formula, case, functional, remark, isotropic ⁵⁷Fe hyperfine coupling a [MHz], axial ⁵⁷Fe hyperfine coupling b (A∥ = a + 2b) [MHz]
monoclinic HfO2, "iron replacing hafnium (Fe_Hf), charge 0, spin 2, about C1 symmetry, nucleus: Fe with 6 O at 1.82 to 2.26 Å, part of the defect and with the most spin", r²SCAN on HSE06 geometries, "transition-metal guests' couplings missed their lab check; the ground state is unsure; the orbital term is left out, and may be large", -13.5, 3.05
GaN (gallium nitride), "complex of iron replacing gallium and a vacant nitrogen site (Fe_Ga–Va_N), charge +3, spin 5/2, about C3v symmetry, nucleus: Fe with 4 N at 1.90 to 2.33 Å and 3 Ga at 2.71 Å, part of the defect and with the most spin", DD-PBE0 on HSE06 geometries, "transition-metal guests' couplings missed their lab check; the orbital term is left out, and may be large", -3.42, -0.32